Computed values

[DFT-r2SCAN] BaSi2 (P63/mmc), at the lattice parameters of SrSi2: intrinsic resistivity at 300 K = 25.7 μΩ-cm
[DFT-r2SCAN] Mg2Si (P-62m): intrinsic resistivity at 300 K = 43.4 μΩ-cm
[DFT-PBEsol] PdNiGeSi (Pmn21): intrinsic resistivity at 300 K = 13.7 μΩ-cm
[DFT-PBEsol] Ag4Pt2GaSi (P-6m2), at the lattice parameters of Mg4Pt2GaSi: intrinsic resistivity at 300 K = 38.4 μΩ-cm
[DFT-r2SCAN] TaW3Mo4 (Pmmm), at the lattice parameters of TaV3Mo4: intrinsic resistivity at 300 K = 3.8 μΩ-cm
[DFT-PBEsol] ZrTi2Ga4 (I4/mmm): intrinsic resistivity at 300 K = 35.3 μΩ-cm
[DFT-PBEsol] CaLaIrGa (Amm2): intrinsic resistivity at 300 K = 47.5 μΩ-cm
[DFT-PBEsol] Sc2Ti3N4 (P-3m1), at the lattice parameters of Sc2Hf3N4: intrinsic resistivity at 300 K = 88.8 μΩ-cm
[DFT-PBEsol] TaW6 (R-3m): intrinsic resistivity at 300 K = 4.5 μΩ-cm
[DFT-r2SCAN] Nb3Mo5 (C2): intrinsic resistivity at 300 K = 5.6 μΩ-cm
[DFT-r2SCAN] SrMgIrGa (R3m), on the lattice of SrMgNiGa: intrinsic resistivity at 300 K = 33.6 μΩ-cm
[DFT-PBEsol] RuCo2Al3 (P4/mmm): intrinsic resistivity at 300 K = 6.9 μΩ-cm